Computed values

Q: What does DFT (PBEsol) give for a neutral Au-on-Ge antisite (site 2 of 3) in La2MnAu3Ge4 in P-4m2 (30-atom cell)?
A: The density of states within about 0.4 eV of the Fermi level is 0.461 states/eV per atom, the spin polarisation near the Fermi level is -13.76 %, the net spin moment of the cell is 11.45 μB and the largest spin moment on one atom is 3.530 μB.